formula; space group; system; functional; remark; defect formation energy [eV]
Na3MoCl6 (sodium hexachloromolybdate(III)); P-31c, No. 163; neutral Na vacancy (V_Na) (site 2 of 2), 40-site supercell, all Δμ = 0 relative to the elemental phases; MACE-MPA-0 (machine-learned potential); -; 2.57
Pt3Ni5GeSi3; Pm, No. 6; neutral Pt vacancy (V_Pt) (14-fold site), 24-site supercell, all Δμ = 0 relative to the elemental phases; r2SCAN; doubtful: a label or description may not fit the structure that was computed; 1.32
Ba2V2O5; P4/mmm, No. 123; neutral Ba vacancy (Vac_Ba) (12-fold site), 36-site supercell, all Δμ = 0 relative to the elemental phases; HSE06; doubtful: it includes the strain energy of another functional's geometry; -3.27
PtNi5Se8; I-4m2, No. 119; neutral Ni vacancy (V_Ni) (6-fold site), 28-site supercell, all Δμ = 0 relative to the elemental phases; PET-OMat-S (machine-learned potential); -; 1.74
Ta2WMoP4; P-6m2; neutral Ta vacancy, 32-atom cell, from the pure elements; r2SCAN; -; 3.06
In2Ga2SnO8; C2/m; neutral In-on-Ga antisite, 39-atom cell, from the pure elements; PBEsol; -; 0.84
YZr11; P6/mmm, No. 191; neutral Zr vacancy (V_Zr) (next to 2 Y and 10 Zr), Zr-rich limit, 36-atom supercell; HSE06; doubtful: it includes the strain energy of another functional's geometry; 2.51
Ir3Pt; P4/mmm, No. 123; neutral Ir vacancy (V_Ir) (next to 12 Ir), Ir-rich limit, 48-atom supercell; TM; doubtful: it includes the strain energy of another functional's geometry; 2.35
La5Ge2Sb; Fmmm, No. 69; neutral Sb vacancy (V_Sb), 32-site supercell, all Δμ = 0 relative to the elemental phases; r2SCAN; -; 3.98
Ca5Bi3O12; P-62m, No. 189; neutral O vacancy (V_O) (3-fold site), 40-site supercell, all Δμ = 0 relative to the elemental phases; PBEsol; -; 1.97
Nb11W5; Pm-3m; neutral C interstitial, 32-atom cell, W-rich; PET-OMAD-S (machine-learned potential); -; -0.33
MgCrP2O7; C2; neutral O vacancy (site 3 of 4), 33-atom cell, from the pure elements; PBEsol; -; 4.24
W6PCl17; Imm2; neutral W vacancy (8-fold site), 24-atom cell, from the pure elements; optB88-vdW; doubtful: it includes the strain energy of another functional's geometry; 2.09
ordered BeSe0.5Te0.5; P-4m2, No. 115; neutral Se vacancy (V_Se), 32-site supercell, all Δμ = 0 relative to the elemental phases; r2SCAN; -; 5.32
YTa2N4; Cmcm, No. 63; neutral C in an interstitial position (C_i), 42-site supercell, all Δμ = 0 relative to the elemental phases; PBEsol; -; 2.79
Zr3TiMoC5; Cm, No. 8; neutral B in an interstitial position (B_i), 30-site supercell, all Δμ = 0 relative to the elemental phases; PET-OMAD-S (machine-learned potential); -; 0.58
CaYSeS; R3m, No. 160; neutral Se vacancy (V_Se), 28-site supercell, all Δμ = 0 relative to the elemental phases; r2SCAN+D3(BJ)-ATM+SOC; doubtful: it includes the strain energy of another functional's geometry; 4.91
RhCuAl2; Fm-3m, No. 225; neutral Cu-on-Al antisite (Cu_Al), 32-site supercell, all Δμ = 0 relative to the elemental phases; HSE06; doubtful: it includes the strain energy of another functional's geometry; 0.93
TiMnIr2Co2Al2; P-4m2, No. 115; neutral Co-on-Ti antisite (Co_Ti), 32-site supercell, all Δμ = 0 relative to the elemental phases; r2SCAN; -; 2.22
TaW8; I4/mmm, No. 139; neutral Ta-on-W antisite (Ta_W) (next to 8 W), Ta-rich limit, 27-atom supercell; PET-MAD-S 1.6 (machine-learned potential); -; -0.30
ordered In0.8Al0.2As0.8Sb0.2; I-4m2, No. 119; neutral Al-on-As antisite (Al_As) (next to 4 In), 30-site supercell, all Δμ = 0 relative to the elemental phases; HSE06; doubtful: it includes the strain energy of another functional's geometry; 2.87
Ta2RuFe3; P63/mmc; neutral Fe vacancy, 36-atom cell, from the pure elements; PET-OMat-S (machine-learned potential); -; 1.88
NaInGe; F-43m; neutral Ge vacancy, 24-atom cell, from the pure elements; LDA; -; 0.60
Au2Ag; I41/amd, No. 141; neutral Au vacancy (V_Au) (next to 4 Ag and 8 Au), Ag-rich limit, 24-atom supercell; optB88-vdW; doubtful: it includes the strain energy of another functional's geometry; 0.43
Ga2AlN2As; Pm, No. 6; neutral N vacancy (V_N) (site 1 of 4), 24-site supercell, all Δμ = 0 relative to the elemental phases; r2SCAN; -; 2.30
LaAg5; F-43m, No. 216; neutral N in an interstitial position (N_i), La-rich limit, 24-atom supercell; BEEF-vdW; doubtful: it includes the strain energy of another functional's geometry; 1.52
Au2CuSn4; C2/m; neutral Cu-on-Sn antisite (5-fold site), 28-atom cell, from the pure elements; r2SCAN+SOC; doubtful: it includes the strain energy of another functional's geometry; 1.14
La2Ni3IrSn4; P-4m2; neutral Sn vacancy (site 1 of 3), 30-atom cell, from the pure elements; r2SCAN; -; 2.39
Zr3Ti2Pt3; P63/mcm, No. 193; neutral Ti vacancy (V_Ti), 32-site supercell, all Δμ = 0 relative to the elemental phases; PBEsol; -; 2.33
HfI3 (hafnium(III) iodide); P-31m, No. 162; neutral Hf vacancy (V_Hf), I-rich limit, 24-atom supercell; PET-OMAD-S+D3(BJ) (machine-learned potential); -; -4.05
Y8CuTe4Se3; R-3m; neutral Te vacancy (site 2 of 2), 32-atom cell, from the pure elements; MACE-MPA-0 (machine-learned potential); -; 3.56
CsKZnSn; P21/m, No. 11; neutral Sn vacancy (V_Sn), 32-site supercell, all Δμ = 0 relative to the elemental phases; r2SCAN+D3(BJ); -; 2.30